Simulation summary

crystal  case  functional  remark  nuclear quadrupole coupling constant C_Q of ⁷¹Ga [MHz]
non-crystalline In–Ga–Zn oxide with [In]:[Ga]:[Zn] = 4:2:3  Ga atom (bonded to 4 O at 1.81 to 1.87 Å), quenched, defect-free, sample ID 6  LAK on r2SCAN geometries  such values missed their lab check; a learned potential made the glass  12.5